DFT results

## K1 Se3 (C2)
an independent-particle absorption spectrum (r2SCAN+rVV10, shifted to HSE06's gap) results
remark: by direct transitions alone, 0.06 eV above the indirect gap
E(α = 1 μm⁻¹): 1.23 eV

## distrontium copper trioxide (Immm)
r2SCAN+U with independent particles and r2SCAN+U's gap, where absorption reaches 1 per μm results
remark: by direct transitions alone, 0.10 eV above the indirect gap
E(α = 1 μm⁻¹): 1.83 eV

## Sb2 Ti1 Zn1 (I-42d), gap: own, wavelength: 589, thickness: 500
r2SCAN with independent particles and r2SCANh's gap, where absorption reaches 1 per μm results
remark: by direct transitions alone, 0.37 eV above the indirect gap
E(α = 1 μm⁻¹): 1.47 eV

## Ca1 Cr1 O6 Tc1 Y1 (P21)
r2SCAN+U with independent particles and r2SCAN+U's gap, where absorption reaches 1 per μm results
remark: by direct transitions alone, 0.89 eV above the indirect gap
E(α = 1 μm⁻¹): 2.30 eV

## Al1 I2 In1 Te2 (Pc)
r2SCAN+rVV10 with independent particles and HSE06's gap, where absorption reaches 1 per μm results
E(α = 1 μm⁻¹): 2.33 eV

## boron monophosphide (P63/mmc)
r2SCAN with independent particles and HSE06's gap, where absorption reaches 1 per μm results
remark: by direct transitions alone, 0.13 eV above the indirect gap
E(α = 1 μm⁻¹): 1.29 eV

## In2WO4 (P-3m1)
r2SCAN with independent particles and HSE06's gap, where absorption reaches 1 per μm results
remark: by direct transitions alone, 0.47 eV above the indirect gap
E(α = 1 μm⁻¹): 3.56 eV

## O52 Sn27 (P2/m), gap: G0W0, wavelength: 589, thickness: 500
r2SCAN with independent particles and G0W0's gap, where absorption reaches 1 per μm results
remark: by direct transitions alone, 1.94 eV above the indirect gap
E(α = 1 μm⁻¹): 3.88 eV